At the DFT-r2SCAN level, MgIr3B [R-3m] shows a 400–700 nm absorption cross section per volume of a sphere in water in the small-particle limit of 14 μm²/μm³ and a 700–1350 nm absorption cross section per volume of a sphere in water in the small-particle limit of 3.8 μm²/μm³.
At the DFT-r2SCAN level, Ba6Ag5 [Immm] shows a 400–700 nm absorption cross section per volume of a sphere in water in the small-particle limit of 26 μm²/μm³ and a 700–1350 nm absorption cross section per volume of a sphere in water in the small-particle limit of 16 μm²/μm³.